DFT results

With PBE, we obtain for the (111) surface of Sc3In (Pm-3m) (10.3 Å film) (remark: doubtful: it includes the strain energy of another functional's geometry) a surface formation energy of 1.13 J/m2. Calculations on the (11-20) surface of Al5P2As3 (R3m) (4.0 Å film) with r2SCAN yield a surface formation energy of 0.73 J/m2.